Simulation summary

We ran rVV10 on a selenium atom occupying a sulfur lattice site (Se_S) (site 7 of 10) in Ta₃NbMoS₁₀ (tantalum niobium molybdenum sulfide) (space group Cm, monoclinic) (site fraction 1/30) (remark: doubtful: the average over energy may be far from the value at the Fermi level itself, and can even change the other way) and found that its DOS within ~0.4 eV of EF is 0.552 states/eV per atom.
When a molybdenum atom occupying a tin lattice site (Mo_Sn) (3-fold site) in Sn₃O₄ (tin oxide) (space group P2₁/c, monoclinic) (site fraction 1/12) is calculated with HSE06 hybrid DFT (remark: doubtful: it includes the strain energy of another functional's geometry), the ΔE_sub is 2.94 eV.
We ran r2SCAN+rVV10 on a neutral scandium-on-cobalt antisite (Sc_Co) in intermetallic Sc₃Co₂Pd (space group P4/mmm, tetragonal) (relative to the pure elements, supercell of 24 atoms) and found that its defect formation enthalpy ΔHf is 2.14 eV.
We ran DFT (PBEsol) on the (010) surface of FeGaGe (iron gallium germanide) (space group Fddd, orthorhombic) (thickness t = 4.3 Å) and found that its DOS within ~0.2 eV of EF is 0.680 states/eV per atom, its spin polarisation in the vicinity of the Fermi level is -39.80 % and its highest spin moment of any atom is 1.861 μB.
We ran DFT (PBEsol) on Zn₂Sn₂PBiSb₂ (space group C2, monoclinic) and found that its average volume per atom is 29.2 Å^3/atom.
We ran HSE06 hybrid DFT on the (010) surface of CaScCuSe₃ (calcium scandium copper selenide) (space group P2₁/m, monoclinic) (thickness t = 7.7 Å) and found that its ionization potential (IP) is 5.67 eV.
We ran GW (G0W0 from r2SCAN) on Cd8SSeTe6 (space group Cm) and found that its computed largest Eg near the Fermi energy is 1.029 eV and its computed HOMO-LUMO gap is 1.029 eV.
We ran HSE06 hybrid DFT on a neutral vacancy on the copper sublattice (V_Cu) in intermetallic Pt₂CuGa (space group I4/mmm, tetragonal) (32 atoms per supercell) and found that its DOS within ~0.4 eV of EF is 0.218 states/eV per atom.
We ran PET-OMat-S (machine-learned potential) on Ba₄SnS₅ (barium tin sulfide) (space group I4/m, tetragonal) and found that its enthalpy of formation is -1.73 eV per atom.
When the (100) surface of TiCoGe (titanium cobalt germanide) (space group Pnma, orthorhombic) (thickness t = 12.3 Å) is calculated with HSE06 hybrid DFT, the computed band gap Eg is 0.00 eV.
We ran HSE06+D3 on a sheet of Pb2CdI6 (space group P-31m) (2 layers) and found that its computed minimum direct band gap is 3.402 eV.
When WMoSSe₃ (space group Pm, monoclinic) is calculated with r2SCAN+D3(BJ), the reciprocal of the direction-averaged inverse hole effective mass is 0.847 m₀.
We ran PET-OMat-S (machine-learned potential) on a neutral vacancy on the beryllium sublattice (V_Be) in KBe₄As₃ (potassium beryllium arsenide) (space group P4/mmm, tetragonal) (relative to the pure elements, supercell of 32 atoms) and found that its defect formation enthalpy ΔHf is 0.77 eV.
We ran PET-MAD-S 1.6 (machine-learned potential) on the (001) surface of HfGe (hafnium germanide) (space group Fm-3m, cubic) (thickness t = 16.1 Å) and found that its specific surface energy is 1.00 J/m^2.
We ran SOGGA11 on IrPtSi (space group P4/nmm) and found that its average volume per atom is 15.1 Å^3/atom.
We ran r2SCAN meta-GGA on the (100) surface of Na2CdTiO4 (space group I-4) (7.6 Å film) and found that its specific surface energy is 1.00 J/m^2.
We ran HSE06 hybrid DFT on the (110) surface of intermetallic Ba₂Sr₈Mg (space group C2/m, monoclinic) (thickness t = 6.1 Å) and found that its DOS within ~0.2 eV of EF is 1.145 states/eV per atom.
When a neutral vacancy on the aluminum sublattice (V_Al) (site 1 of 3) in In₂Ga₃Al₃P₈ (indium gallium aluminum phosphide) (space group Pm, monoclinic) (relative to the pure elements, supercell of 32 atoms) is calculated with MS1 (remark: doubtful: it includes the strain energy of another functional's geometry), the defect formation enthalpy ΔHf is 5.27 eV.
When a 2D sheet of RhTeBr (space group P3m1, trigonal) (thickness 1 layer) is calculated with HISS (remark: doubtful), the ionization potential (IP) is 6.63 eV.
When intermetallic SrMgGa₄ (space group P6/mmm, hexagonal) is calculated with SevenNet-0 (machine-learned potential), the C44 is 8.10 GPa, the Voigt-Reuss-Hill Poisson ratio ν_VRH is 0.399, the isotropic aggregate VP is 3.104 km/s, the aggregate shear-wave velocity VS is 1.274 km/s and the θD from the mean sound velocity is 153.1 K.
When a cesium atom occupying a rubidium lattice site (Cs_Rb) in Rb₂VCl₄Br₂ (space group I4/mmm, tetragonal) (site fraction 1/8) is calculated with r2SCAN meta-GGA (remark: doubtful: the cells may be in different spin or electronic states, so their differences needn't come from the stated change), the unit cell dimension a is 7.184 Å, the lattice parameter c is 10.30 Å, the average of the 12 shortest interatomic distances from the doping site is 3.652 Å and the change in average atomic volume is 2.016 %.
When Pb substituting for Ga in In3GaN4 (space group P-4m2) (1 in 8) is calculated with r2SCAN meta-GGA (remark: doubtful), the ΔE_sub is 2.71 eV.
We ran r2SCAN+SOC on the (11-20) surface of Zn₂WMoN₄ (zinc tungsten molybdenum nitride) (space group P-6m2, hexagonal) (thickness t = 4.3 Å) (remark: doubtful: it includes the strain energy of another functional's geometry) and found that its specific surface energy is 2.59 J/m^2.
When a (100) film of Hf2Te (about 8 Å thick) is calculated with HSE06 hybrid DFT, the computed band gap Eg is 0.00 eV.
When V substituting for Ni in L12 PtNi3 (space group Pm-3m) (1 in 24) is calculated with r2SCAN meta-GGA (remark: doubtful), the unit cell dimension a is 3.629 Å, the average of the 12 shortest interatomic distances from the doping site is 2.566 Å and the change in average atomic volume is 0.391 %.
We ran r2SCAN meta-GGA on Cs substituting for Ba in Ba2LaPd4Sn3 (space group C222) (1 in 6) and found that its unit cell dimension a is 6.825 Å, its unit-cell parameter b is 6.839 Å, its lattice parameter c is 11.14 Å, its average of the 17 shortest interatomic distances from the doping site is 3.715 Å and its change in average atomic volume is 0.530 %.
We ran HSE06 hybrid DFT on the (110) surface of Au3Ag2 (space group I4/mmm) (8.1 Å film) (remark: doubtful) and found that its DOS within ~0.2 eV of EF is 0.212 states/eV per atom.
We ran PBEsol+DMFT on Ti₂VS₃ (titanium vanadium sulfide) (space group P6₃22, hexagonal) and found that its largest local d moment surviving at long times in the paramagnet is 0.506 μB, its maximum equal-time d-shell moment is 1.986 μB and its quasiparticle mass enhancement factor m*/mb is 1.381.
When the (100) surface of Au₃InSbBi (space group P2₁/m, monoclinic) (thickness t = 14.8 Å) is calculated with rev-vdW-DF2, the workfunction is 4.37 eV.
We ran HSE06 hybrid DFT on the (100) surface of CaYSe₂F (space group P4/nmm, tetragonal) (thickness t = 7.9 Å) and found that its ionization potential (IP) is 5.42 eV.
We ran r2SCAN+SOC on intermetallic Ba₂Sr₆Ca (space group C2/m, monoclinic) (remark: doubtful: it includes the strain energy of another functional's geometry) and found that its enthalpy of formation is 0.02 eV per atom.
We ran DFT (PBEsol) on the (110) surface of Cs₄TlCl₅ (cesium thallium chloride) (space group I4, tetragonal) (thickness t = 15.1 Å) and found that its specific surface energy is 0.16 J/m^2.